ordered Ca3Ga0.5Al0.5, (100)-oriented film, ~13 Å thick ({110} of the parent tetragonal lattice), outermost Al replaced by In by PBEsol -> work function 3.02 eV